Simulation summary

| Formula | Space group | Method | Remark | Formation energy from the elements [eV per atom] |
|---|---|---|---|---|
| AcLuSe3 | No. 63 | GGA-PBEsol | - | -1.95 |
| CaSiN2 | No. 122 | LDA | doubtful: it includes the strain energy of another functional's geometry | -1.64 |
| stannite Cu2ZnGeSe4 | No. 121 | PET-MAD-S 1.6 (machine-learned potential) | - | -0.44 |
| TiVW | P3m1 | HSE06 | doubtful: it includes the strain energy of another functional's geometry | 0.01 |
| Pb3SSeTe | P3m1 | GGA-PBEsol | - | -0.26 |
| PbTl2Se2O8 | No. 166 | SevenNet-l3i5 (machine-learned potential) | - | -0.88 |
| MoVAl6 | No. 123 | r2SCAN+SOC | - | -0.32 |
| Cs2CdSe2 | No. 72 | HSE06 | - | -1.14 |
| SiGa | Amm2 | r²SCAN | - | 0.32 |
| Y2GaAlC | No. 123 | GGA-PBEsol | - | -0.49 |
| RbScTe2 | No. 164 | r²SCAN | - | -1.47 |
| AuScS2 | No. 166 | PET-OMAD-S (machine-learned potential) | - | -1.21 |
| Au2In2BiSb | No. 160 | SevenNet-l3i5 (machine-learned potential) | - | -0.12 |
| CsLiZnS2 | No. 15 | LDA | - | -1.23 |
| Zr2TiCu2In3 | No. 38 | PET-OMat-S (machine-learned potential) | - | -0.21 |
| ordered Ba0.5Sr0.5Te | No. 166 | r²SCAN | - | -2.07 |
| AuCu4 | No. 87 | PET-OMAD-S (machine-learned potential) | - | -0.03 |
| TaRuVN3 | No. 143 | PET-OMat-S (machine-learned potential) | - | -0.54 |
| Y2CuZnAs2O2 | No. 115 | r2SCAN+D3(BJ) | - | -2.01 |
| SrMgTe2 | R-3m | LDA | doubtful: it includes the strain energy of another functional's geometry | -1.26 |
| Sr2ZnGa3Al4 | No. 115 | HSE06 | - | -0.36 |
| Cs4H4TeSSe2 | No. 8 | r²SCAN | - | -0.82 |
| Zr4GaGeC2 | P-6m2 | AM05 | - | -0.84 |
| ordered In1.5Al0.5S3 | No. 8 | r2SCAN+D4 | - | -0.93 |
| Ge2BiSbSe5 | No. 160 | rVV10 | - | -0.27 |
| ZrNb5 | No. 65 | HSE06 | doubtful: it includes the strain energy of another functional's geometry | 0.07 |
| Li3H3N2 | No. 6 | r2SCAN+D4 | - | -0.57 |
| Hf2NSe | No. 160 | AM05 | doubtful: it includes the strain energy of another functional's geometry | -1.49 |
| AlAsS4 | No. 82 | PET-OMAD-S+D3(BJ) (machine-learned potential) | doubtful: it relaxed to a cell whose proportions differ from the given one's by over 8% | -0.48 |
| Cu2SiSe3 | No. 44 | OFR2 | doubtful: it includes the strain energy of another functional's geometry | -0.30 |
| CdCoSnSe4 | No. 82 | r²SCAN | not the ground state | -0.47 |
| BaPd2P2 | No. 123 | LDA | - | -0.85 |